Simulation summary

| Formula | System | Method | Remark | Solute trapping energy at the most stable trap site relative to an interstitial site in bulk Mo, negative if trapped [eV] |
|---|---|---|---|---|
| B impurity at the Σ9 (221)[1-10] symmetric tilt grain boundary in body-centered cubic Mo | area per solute atom of 0.89 nm² | r2SCAN meta-GGA | this method missed its lab check | -2.95 |